## the gas-phase reaction SiI3OCH3 → SiIOCH3 + I2
ωB97M-V//PBE0-D3(BJ) results
remark: not checked against measurements
heat of reaction, ΔH, at 298 K: 266.8 kJ/mol